First-principles data

Within r2SCAN+rVV10, Sr2Ca2P2O (I4/mmm) is found to have a volume of 23.2 Å³/atom. MgNi4O8 (R-3m) was studied in r2SCAN+U, where its calculated direct band gap equals 0.78 eV. Mn2CoB2 (Cmmm) was studied in r²SCAN, where its largest atom-resolved magnetic moment equals 2.71 μ_B, its μ_0M equals 1.76 T, its unsigned degree of spin polarisation at E_F equals 53 % and its energy of the lowest non-ferromagnetic order relative to the ferromagnetic state equals 52 meV per magnetic atom. Within r²SCAN, Sr4Zn3Si (Pmm2) is found to have a −ΔE_rxn for N2 uptake of 4.24 eV per molecule and a relative mass taken up as N2 in the first step of 4.9 %. Within r²SCAN, a (10-11)-oriented surface of Zr2MnFe3 (P6_3/mmc) is found to have a surface formation energy of 2.31 J/m². Within r²SCAN, Fe3PbSi2 (P6/mmm) is found to have a r2SCAN saturation magnetization μ_0M_s of 0.00 T. K2SnO3 (potassium metastannate) (Pnma) was studied in r²SCAN, where its G-modulus equals 25 GPa and its modulus of elasticity equals 64 GPa. Zr3MoN4 (Pm-3m) was studied in r²SCAN, where its largest atom-resolved magnetic moment equals 1.10 μ_B, its μ_0M equals 0.21 T, its unsigned degree of spin polarisation at E_F equals 13 % and its energy of the lowest non-ferromagnetic order relative to the ferromagnetic state equals 35 meV per magnetic atom. Within HSE06, with r2SCAN's spin-orbit correction, MgHgSn2P4 (I-4) is found to have a calculated bandgap of the PV cell absorber of 1.33 eV. Zr8N5 (P-4m2) was studied in the RPA on formation and cohesion (on r2SCAN's orbitals), where its cohesive energy in the random-phase approximation equals 6.93 eV/atom. PtVO4 (I4_1md) (transition: Néel) was studied in HSE06 fit to orders, where its Curie–Weiss temperature Θ_CW from a spin-model fit to HSE06 energies of magnetic orders equals 4 K. Within PBEsol+DMFT at 600 K with a fixed double counting, Mn5Ga2B2 (Cmce) is found to have a magnetic-ion character at the poorer band edge in DMFT, set to 0 if gapless or if a wide band determines the gap of 0.00 % and a DMFT lasting moment m averaged over the Mn sites of 1.70 μ_B. Within r²SCAN, AgMgGaSe3 (Cm) is found to have an electronic contribution to the dielectric constant from r2SCAN of 6.31. CaN2 (I4/mmm) was studied in r²SCAN, where its largest atom-resolved magnetic moment equals 0.26 μ_B, its μ_0M equals 0.00 T, its unsigned degree of spin polarisation at E_F equals 0.00 % and its energy of the lowest non-ferromagnetic order relative to the ferromagnetic state equals -45 meV per magnetic atom. Within G0W0 with the Bethe-Salpeter equation (from r2SCAN), Y2TiWO8 (I-4) is found to have a lowest G₀W₀-BSE excitation energy at Q = 0 of 4.29 eV and a calculated exciton binding energy included in the optical gap of 0.87 eV. CuGaCr4Se8 (F-43m) was studied in r²SCAN, where its theoretical density equals 5.59 g/cc, its decomposition energy (negative if stable) equals -25 meV per atom, its atomization energy per atom equals 3.71 eV/atom and its density of states at the Fermi energy equals 0.01 per eV per atom. CaAg2Te2 (P-3m1) was studied in HSE, where its calculated direct band gap equals 1.83 eV and its calculated energy gap including spin-orbit interaction equals 1.56 eV. MnPt7 (Fm-3m) was studied in r²SCAN, where its theoretical density equals 19.44 g/cc, its decomposition energy (negative if stable) equals -2 meV per atom, its atomization energy per atom equals 5.65 eV/atom and its density of states at the Fermi energy equals 1.15 per eV per atom. Within r²SCAN, the (0001) surface of PbAs2O6 (P-31m) (remark: may be polar) is found to have a surface formation energy of 1.79 J/m². Sr3AsP2 (P-62m) was studied in r2SCAN+rVV10, where its theoretical density equals 3.82 g/cc, its decomposition energy (negative if stable) equals 10 meV per atom and its atomization energy per atom equals 3.93 eV/atom. Within the RPA on the spins' coupling (on r2SCAN+U's orbitals), ordered W0.5Mo0.5O2 (Cmmm) is found to have a RPA energy gain of ferromagnetic over antiparallel alignment of 6 meV per magnetic atom. Within r²SCAN, MgAl (I4_1/amd) is found to have an enthalpy of formation of 0.03 eV/atom. DyNiGe (Pnma) was studied in r²SCAN, where its G-modulus equals 63 GPa and its modulus of elasticity equals 160 GPa. Ba2H3Br (P-3m1) was studied in HSE, where its calculated electronic band gap equals 3.09 eV. wurtzite lanthanum mononitride was studied in the RPA on a second structure type (on r2SCAN's orbitals), where its RPA relative energy of the rock-salt structure equals -58 meV per atom. The (10-14) surface of Li2Ta4O11 (R-3c) was studied in r²SCAN, where its surface formation energy equals 1.10 J/m². K2P2S6 (Immm) was studied in r2SCAN+rVV10, where its bulk modulus B equals 17 GPa. Within HSE06+D3, TlAg2GaSe4 (I-4) is found to have a B (HSE06) of 57 GPa, a G_HSE06 of 14 GPa, a HSE06 Young's modulus of 40 GPa, a mean acoustic wave velocity of 1.683 km/s and a minimum shear modulus of 8.5 GPa. Within r²SCAN, the (111) surface of Zr3Fe4Sn4 (Pnma) is found to have an E_vac − E_F of 4.06 eV. Within the RPA on formation and cohesion (on r2SCAN's orbitals), FeCo2B (Pnma) is found to have a cohesive energy in the random-phase approximation of 4.74 eV/atom. Within HSE, SiSb (P-6m2) is found to have a calculated direct band gap of 2.23 eV. A (001)-oriented surface of NaZnP (P4/nmm) was studied in r²SCAN, where its surface formation energy equals 0.30 J/m².